First-principles data

- CdNiO2 in No. 156: DFT-HSE06 maximum site-projected spin moment 1.621 μ_B
- La2MnCoGe2 in No. 115: DFT-PBEsol (remark: doubtful) maximum site-projected spin moment 2.004 μ_B
- La2MnCoSiGe in Pm, 2 + 2 superlattice: BLYP maximum site-projected spin moment 2.184 μ_B
- CoO2, sheet, two layers, parallel, O over Co: LDA+U maximum site-projected spin moment 1.078 μ_B